AuSbAs (P2₁3) / r2SCAN+rVV10, harmonic / single-axis r.m.s. atomic displacement √⟨u²⟩ of Sb at T = 298 K (r2SCAN with van der Waals correction): 0.0934 Å
NiSbAs (Pmn2₁) / r2SCAN+rVV10, harmonic / single-axis r.m.s. atomic displacement √⟨u²⟩ of Sb at T = 298 K (r2SCAN with van der Waals correction): 0.0762 Å
ordered GaSb₀.₅As₀.₅ (I4̄2d) / r2SCAN+rVV10, harmonic / single-axis r.m.s. atomic displacement √⟨u²⟩ of Sb at T = 298 K (r2SCAN with van der Waals correction): 0.0924 Å